| formula | symmetry | case | theory | volume [Å3/atom] |
|---|---|---|---|---|
| CrHg3O6 | P-1 | non-spin-polarized | r2SCAN+rVV10 | 14.6 |